First-principles data

rev-vdW-DF2 with spin-orbit coupling gives an α-In2Se3 homobilayer in the AcBbA BcCaB configuration with both tetrahedrally coordinated sides at the interface (at -4% biaxial strain, sites lettered from the bottom, anions in capitals) (remark: not checked against measurements; a layer's own planes slip at some shifts, so it may keep its form only by symmetry) a ΔV (electrostatic potential averaged over atomic sites, top layer − bottom layer) of -17.2 mV.